Crystal	Space group	Case	Functional	Remark	Formation energy [eV per atom]
HfMoS₂Te₂	P3m1, #156	-	HSE06	doubtful: it includes the strain energy of another functional's geometry	-0.76
Y₂GeC	P6₃/mmc, #194	-	PBEsol	-	-0.52
Cu₂ZnPbS₄	Ama2, #40	-	PBEsol	-	-0.38
ordered AlSb₀.₅As₀.₅	R3̄m, #166	-	PBEsol	-	-0.03
Rb₃OsO₄	I4/mmm, #139	-	r²SCAN	-	-1.49
Sr₃SnGe₅P₆	Cm, #8	-	r²SCAN	-	-0.47
Hf₇Co₆	R3̄m, #166	-	GAM	-	-0.09
YWN₃	P2₁/m, #11	-	LDA	doubtful: it includes the strain energy of another functional's geometry	-1.31
BaSr₃Pb₄Bi₄S₂	Amm2, #38	-	MS2	doubtful: it includes the strain energy of another functional's geometry	-0.58
CdSnGeO₅	C2/c, #15	-	LAK	doubtful: it includes the strain energy of another functional's geometry	-1.87
Hf2Nb3CrN6	P3m1	-	MACE-MPA-0 (machine-learned potential)	-	-1.17
Ca₅O₄Se	C2/m, #12	-	SevenNet-l3i5 (machine-learned potential)	-	-2.64
Mg₂CdSnSe₄	C2, #5	-	HSE06	doubtful: it includes the strain energy of another functional's geometry	-0.90
TiVS2	P312	-	PBEsol	-	-1.31
Nb₃Ga₄	Immm, #71	-	PBEsol	-	-0.24
LiNbCoAl	F4̄3m, #216	-	PBEsol	-	-0.34
SrPtTl₆	P4/mmm, #123	-	MACE-MPA-0 (machine-learned potential)	doubtful: it relaxed to a cell whose proportions differ from the given one's by over 8%	-0.10
PdPtZnTe6	P312	-	HSE06	doubtful: it includes the strain energy of another functional's geometry	-0.32
Nb2MoIr	Fm-3m	-	PBEsol	-	-0.29
Ag₂CdSnTeS₂Se	Cm, #8	-	SOGGA	-	-0.24
AuS	C2/m, #12	-	HSE06+D3(BJ)	doubtful: it includes the strain energy of another functional's geometry	-0.06
HfZrSn2As2	I-4m2	-	PBEsol	-	-0.55
HfTiAsSb	P3m1, #156	P3m1 ordering, 12% unlike pairs	HSE06	doubtful: it includes the strain energy of another functional's geometry	-0.79
InGa₄As₃Sb₂	Imm2, #44	-	PBEsol	-	-0.18
AuAsF₄	Pmn2₁, #31	-	PBEsol	-	-1.35
ordered Hf₁.₅Zr₀.₅C	Pm, #6	-	WC	doubtful: it includes the strain energy of another functional's geometry	-0.73
Ba₂Mg₄Cu₂ZnCd	P4mm, #99	-	AM05	doubtful: it includes the strain energy of another functional's geometry	-0.06
Pt2Pd3Cu	P4/mmm	-	HSE06	doubtful: it includes the strain energy of another functional's geometry	-0.08
MgHgZn₃Te₅	Imm2, #44	-	r²SCAN	-	-0.58
NaZr₂Cl₆	P3̄1m, #162	-	LDA	doubtful: it includes the strain energy of another functional's geometry	-1.86
Mn₁₄FeAl	Amm2, #38	-	PBEsol	doubtful	-0.02
Ba4PtAu	C2/m	-	MACE-MPA-0 (machine-learned potential)	-	-0.58